Calculated properties

We ran r²SCAN+rVV10, calibrated on trigonal caesium antimony bromide (Cs3Sb2Br9) (P-3m1) and found that its isomer shift of ¹²¹Sb is -8.65 mm/s.